Calculated properties

DFT-PBEsol predicts that Au2 Ba5 O8 in I4/mmm has a heat of formation of -2.0 eV atom⁻¹.